Q: What does r²SCAN+SOC give for MgHfZrIn (Pmmm, orthorhombic) (2 + 2 superlattice) (remark: doubtful: it includes the strain energy of another functional's geometry)?
A: The ΔEf is -0.18 eV atom⁻¹.

Task: estimate the PET-OMat-S (machine-learned potential) result for Ta2Pd (P4/nmm, tetragonal).
Answer: ΔEf -0.26 eV atom⁻¹

Task: estimate the GGA-PBEsol result for MoAs (I41md, tetragonal).
Answer: ΔEf -0.26 eV atom⁻¹

Q: What does GGA-PBEsol give for MgZnC (P4/mmm, tetragonal) (2 + 2 superlattice)?
A: The ΔEf is 0.46 eV atom⁻¹.